monoclinic Y₄GeBi₂Te in P2/m, neutral Bi vacancy (site 1 of 2), 32-atom cell, from the pure elements | r²SCAN+SOC (remark: doubtful: it includes the strain energy of another functional's geometry) | E_f 2.9 eV
monoclinic NbTiHfSi₆ in Cm, neutral Si vacancy (next to 1 Nb, 5 Si and 4 Ti), 36-atom cell | HSE03 | DOS within ~0.4 eV of E_F 0.455 states/eV per atom